Compound; Space group; Theory; Electronic permittivity by r2SCAN
α-AlF3; -; r2SCAN meta-GGA; 1.93
Ti2SnS5; P2_1/m, monoclinic; r2SCAN meta-GGA; 11.48
In2Te2Se; Imm2, orthorhombic; r2SCAN meta-GGA; 8.29
KLa2CuS6; C2/c, monoclinic; r2SCAN meta-GGA; 5.23
Rb2AlS2I; Ama2; r2SCAN meta-GGA; 2.85
chalcopyrite CuAlS2; I-42d, tetragonal; r2SCAN meta-GGA; 6.02
TlLaO2; R-3m, rhombohedral; r2SCAN meta-GGA; 5.95
BaB2O4; P2_12_12_1, orthorhombic; r2SCAN meta-GGA; 2.97